Si-Si oxidation in Si(SiH3)2(OH)-SiH3 (Si cluster model) by aqueous H2O2 + HF, 3 further explicit waters, etchant at 1 mol/L, its parts already together, an alternative to the lowest path found, multistep oxidation by r2SCAN-D4/SMD//B3LYP-D4 (remark: this method missed its lab check) -> Δ‡G at 25 °C (greatest increase from the reactants or any preceding local minimum) 67.0 kJ mol⁻¹
single W atom on freestanding 1H-MoTe2 monolayer with an Te divacancy formed by removing the top and bottom Te atoms of one column by rev-vdW-DF2 on r2SCAN+rVV10 geometries (remark: the same calculation in r2SCAN+rVV10 missed its lab check) -> binding energy at the most stable site, relative to the free atom (positive = bound) 6.67 eV, energy change from an adatom on the pristine sheet to the most stable site -4.91 eV
SiBrCl3* → SiCl3* + Br* on the Si-terminated Mo3Si(110) surface by harmonic transition-state theory on rev-vdW-DF2 (remark: this method missed its lab check on barriers; an adsorbed state has a lower form, perhaps behind a barrier; DFT didn't follow the whole path) -> log10(kf/s⁻¹) at 200 °C 10.6, log10(kf/s⁻¹) at 300 °C 10.9, log10(kf/s⁻¹) at 400 °C 11.1
isolated neutral Kr–Mo atom pair, lowest electronic state found, relative to the separate atoms by scalar-relativistic CCSD(T) (remark: not checked against measurements) -> interaction energy at a separation of 1 Å 196.5 eV, interaction energy at a separation of 1.1 Å 129.8 eV, interaction energy at a separation of 1.2 Å 86.15 eV, interaction energy at a separation of 1.3 Å 58.31 eV, interaction energy at a separation of 1.4 Å 39.61 eV, interaction energy at a separation of 1.5 Å 26.91 eV
low-density a-InGaZnO4 (4.75 g/cm³) with interstitial O, at a site where it rests at charge 0 as a peroxide ion, with O bonded to Ga at 1.86 Å, and O bonded to Zn at 1.97 Å, In at 2.14 Å, Fermi level at the conduction band minimum, against ½O2 by HISS (remark: a learned potential made the glass; not checked against measurements, and a related check on crystals missed; a single hole may be bound too weakly; one site in one model) -> formation energy of the defect in the -1 charge state 0.04 eV
6-atom Co nanocluster on the CH3-capped Si(111) surface, one CH3 per top Si atom, lowest form found, unreacted with the surface by rev-vdW-DF2 (remark: the same calculation in r2SCAN+rVV10 missed its lab check; a larger cell may hold a lower, longer shape; rests on an intact structure that is metastable against reacting with the surface) -> E_form per atom (vs. bulk metal) 2.29 eV, Eb/n relative to isolated gas-phase atoms (positive = bound) 2.88 eV, fragmentation energy into adsorbed clusters of 4 and 2 atoms -4.64 eV, fragmentation energy into adsorbed clusters of 3 and 3 atoms -5.17 eV
a-Ga-Zn-O (Ga:Zn = 2:1) containing an F_i defect, at a site where it rests at charge -1 as a fluoride ion, with F bonded to Ga at 1.93 Å, Ga at 1.99 Å, Fermi level at the conduction band minimum, against ½F2 by DD-PBE0 (remark: a learned potential made the glass; not checked against measurements; one site in one model) -> formation energy of the defect in the -1 charge state -4.10 eV
aqueous-phase oxidative attack of Cl2 on the Ge–Ge bond of a GeH2(GeH3)-GeH3 cluster representing germanium, 3 further explicit waters, etchant at 1 mol/L, one-step oxidation by ωB97M-V/C-PCM//B3LYP-D4 (remark: this method missed its lab check; ωB97M-V's barriers for Ge and SiGe are far above those from measured etch rates) -> Δ‡G at 25 °C (greatest increase from the reactants or any preceding local minimum) 131.9 kJ mol⁻¹, log10 of the per-bond transition state theory rate in s⁻¹ at 25 °C in 1 M etchant -10.3
C in Fd-3m, copper substitutional, charge -1, 2 unpaired electrons, no free-carrier scattering by HSE06 (partly with r2SCAN force constants) + T-matrix and Boltzmann transport (remark: the same calculation in r2SCAN missed its lab check on dopants that give free carriers; leaves out scattering by the defect's spin or reorientation; rough, as its spin state depends on the k-points) -> critical defect density nc for a 10% loss of lattice thermal conductivity (LTC) at 300 K 7.4e+17 per cm³, critical defect density nc for a 50% loss of lattice thermal conductivity (LTC) at 300 K 1.3e+19 per cm³
isolated neutral Cr–Rh atom pair, lowest electronic state found, head-on collision, by centre-of-mass energy by scalar-relativistic MP2 (remark: not checked against measurements; less sure, as one determinant describes the pair poorly) -> distance of closest approach at 1 eV 1.624 Å
N4Si3 in P63/m, β-Si3N4-type structure, in shear on (01-10) along [2-1-10], other stresses relaxed by r2SCAN meta-GGA (remark: this method missed its lab check; the crystal gives way abruptly) -> theoretical strength in shear τth (first local maximum of the Cauchy stress) 21.6 GPa
reaction N2H4* → 2 NH2* on Ru(0001) precovered with 0.6 cymene per nm², 1.59 nm² cell, cymene: p-cymene by RPBE//rev-vdW-DF2 -> Ea from the adsorbed reactant 0.32 eV, reverse barrier referenced to the products adsorbed separately 2.05 eV
SiMe3Cl adsorbed on amorphous SiO2 with 4.1 OH per nm², coverage 0.69 per nm², intact by r2SCAN+rVV10 (remark: this method missed its lab check; one small patch, and a learned potential made the glass; the surface is metastable, as it has a lower form) -> adsorption energy (negative if bound) -0.83 eV
deprotonation of [ZnCl2(H2O)2] to [ZnCl2(OH)(H2O)]⁻ and H⁺ in aqueous solution by LC-ωPBE-D3(BJ)/SMD//B3LYP-D4 with no outer waters and a literature proton hydration energy (remark: the same calculation in ωB97M-V/SMD missed its lab check; the method's mean absolute error on like measurements is 4.1 log units) -> dissociation constant (pKa, 25 °C) 9.9
oxygen vacancy (V_O) close to the interface between amorphous HfO2 and amorphous Al2O3, 5.0 Å into the amorphous Al2O3 from interface 1, total charge +1, reaction: H in the O vacancy → the vacancy + H on a nearby anion by HSE06 hybrid DFT (remark: one path at one site in one model; not checked against measurements) -> Ea,fwd 2.83 eV
Ge in Fd-3m, ordered alloy with B substituting for 1 of 16 Ge atoms, neutral Ge15B cell of symmetry F-43m, in tension along [111], other stresses relaxed by RPBE -> σ_true (tension, ε = 1%) 1.13 GPa, σ_true (tension, ε = 2.5%) 2.83 GPa, σ_true (tension, ε = 5%) 5.31 GPa, σ_true (tension, ε = 7.5%) 7.58 GPa, σ_true (tension, ε = 10%) 9.23 GPa, σ_true (tension, ε = 12.5%) 10.6 GPa
α-AlF3(01-12) carrying one AlF3 adspecies, reaction Al* + 3 F* + 3 HBr(g) → AlBr3(g) + 3 HF(g) at the added Al atom (originally bonded to 5 F), 1.92 nm² cell by RPBE//r2SCAN+rVV10 (remark: r2SCAN+rVV10 missed its lab check on which materials etch) -> energy of the overall reaction per atom removed 2.41 eV
aqueous oxidation of the Si-Si bond of Si(OSiH3)3-SiH3 (a cluster model of silicon under its native oxide) by H2O2, 3 further explicit waters, etchant at 1 mol/L, one-step oxidation by PBE0-D3(BJ)/SMD//B3LYP-D4 (remark: this method missed its lab check; the change with temperature is unreliable) -> log10 of the per-bond transition state theory rate in s⁻¹ at 80 °C in 1 M etchant -3.6
amorphous In-Ga-Zn oxide (In:Ga:Zn = 2:1:1), O atom (bonded to 2 In and 1 Ga; 2.53 Å from the defect) at an O vacancy holding one H (charge -1; as H on metal; the missing O was bonded to 1 In and 2 Ga; nearest metals Ga at 1.8 Å, In at 2.1 Å, Ga at 2.7 Å, In at 3.2 Å and Zn at 3.3 Å) by r2SCAN meta-GGA (remark: not checked against measurements; a learned potential made the glass; it may ionize in a larger cell; metals trap two of the electrons, and in HSE06 such forms are almost never as stable as charge +1; includes a lasting rearrangement of the glass; without the cell's charged background, about 0.2 eV higher per unit of positive charge; with the core hole its sign may differ) -> initial-state O 1s core-level shift (CLS) from the mean O binding energy in the defect-free film 0.08 eV, initial-state chemical shift of the O 1s XPS binding energy from the same atom's defect-free value 0.17 eV
a-HfO2 slab with 6.7 surface OH per nm², reaction [CHO2]* + HfCp(NMe2)3 → NMe2* + [CHO2]Hf(C5H5)(NMe2)2* (HfCp(NMe2)3 = (cyclopentadienyl)tris(dimethylamido)hafnium) at a full inhibitor layer of HCOOH (bound by HCOOH + OH* → CHO2* + H2O; 6.7 per nm²), less one molecule per cell,, 1.19 nm² cell, gas at 10 Pa by transition-state theory on HSE06-D3(BJ)//r2SCAN+rVV10 (remark: not checked against measurements; from a constrained structure, not a true saddle; one patch of a glass that a learned potential made; the top may be a constrained point on the way into the layer; with estimated vibrations) -> Arrhenius activation energy for reaction from the adsorbed state (250 °C) 0.67 eV, decadic logarithm of the rate coefficient in s⁻¹ for reaction out of the adsorbed state at 250 °C 1.6, log10(k_−1/s⁻¹) for the reverse step at 250 °C 4.3, log10(r_fwd / s⁻¹) per site at 250 °C, reverse reaction neglected -3.9
reactant complex (RC) for the ligand-exchange reaction RhCl(CO)2 + AlH(CH3)2 → RhH(CO)2 + Al(CH3)2Cl in the gas phase, singlet by ωB97X-D3(BJ) -> entropy relative to the separated reactants at 298 K and 1 bar -188.9 J/(mol K), r(Rh–Al) for the extra bond linking the two reactants 2.61 Å, Rh-Al Mayer bond order (extra bond between the reactants) 0.26, r(Rh–C) for the extra bond linking the two reactants 2.20 Å, Rh-C Mayer bond order (extra bond between the reactants) 0.53, Hirshfeld fragment charge (first reactant) 0.10 e
tantalum nitride (TaN) in P-6m2, Al impurity, rich limits set by the pure elements or spontaneous vacancies, ignoring other compounds by r2SCAN meta-GGA (remark: this method missed its lab check; may not be converged with the cell's size; this route is in doubt) -> activation energy for N-vacancy-mediated diffusion at equilibrium under Ta-rich conditions, referenced to the most stable site 10.40 eV, Q (V_N mechanism, equilibrium, N-rich, from the most stable site) 18.36 eV
asymmetric 76° grain boundary (-1 -5 2)/(-1 1 0) in C49 ZrSi2 by RPBE (remark: not checked against measurements) -> grain boundary energy 1.13 J m-2
one Re atom on free-standing graphene with a four-atom hole (one C and its three neighbours) whose 6 rim atoms each carry one H by rev-vdW-DF2 on r2SCAN+rVV10 geometries (remark: not checked against measurements; a trap on the path costs more to leave; assumes that the spin changes freely; leaving the opening costs more) -> through-sheet diffusion barrier from where the atom lands 0.36 eV